DFT results

Calculations on the reaction O-H* + WF6 → O-WF5* + HF at a full inhibitor layer of (dimethylamino)trimethylsilane (bound by SiMe3(NMe2) + H* → SiC3H9* + C2H7N; 2.8 per nm²) on amorphous SiO2 with 4.1 OH per nm² (1.45 nm² cell) with ωB97M-V//r2SCAN+rVV10 (remark: not checked against measurements; one patch of a glass that a learned potential made; the slab has a lower form) yield a transition-state energy referenced to the reactants at infinite separation of 1.54 eV, an Ea from the adsorbed state of 1.88 eV, an ETS(inhibited) − ETS(uninhibited), each at its best site of 1.45 eV, a final-state energy with products adsorbed, relative to reactants at infinite separation of 0.42 eV and a reaction energy between isolated reactants and isolated products of 0.84 eV.